DFT results

DFT (PBEsol) predicts that MgMnSe2 [#115] (under 3 GPa pressure) has a ΔV/V of -5.038 %. r2SCAN meta-GGA gives Sn4SSe3 [#12] a shortest Sn nearest-neighbour distance of 2.930 Å and a first-shell Sn bond distance (max.) of 3.010 Å. r2SCAN meta-GGA gives C3H5NS2 [#2] (under 6 GPa pressure) an orientationally averaged effective hole mass (harmonic average) of 0.910 m_0. r2SCAN meta-GGA gives Cu2ZnGaTe4 [I-4] (+1% uniaxial strain along [100], other dimensions held) a density of electronic states g(E) within roughly 0.2 eV on either side of the Fermi level of 0.453 states/eV per atom, a ΔE vs. the undeformed cell of 0.778 meV/atom and a σ (uniaxial, tension positive) of 0.875 GPa.